Task: estimate the DFT-r2SCAN result for the (10-1) surface of Ni2V2O7 (P21/c).
Answer: γ_surf 0.76 J/m^2

Task: estimate the DFT-r2SCAN result for tetragonal MgSn (211) (P4/mmm).
Answer: γ_surf 0.50 J/m^2

Task: estimate the r2SCAN+rVV10 result for CuAu-ordered InAlAs₂ (112) (P-4m2).
Answer: γ_surf 0.82 J/m^2

Q: What does DFT-r2SCAN give for orthorhombic ZnSiAsP (102) (I2₁2₁2₁)?
A: The γ_surf is 0.89 J/m^2.